Simulation summary

DFT-r2SCAN predicts that the (1 0 0) spinel GeMg2O4 surface has an ionization potential of 7.69 eV.
DFT-r2SCAN gives ClNTh [P4/nmm, #129] a total magnetic moment per atom of 0.00 μ_B/atom.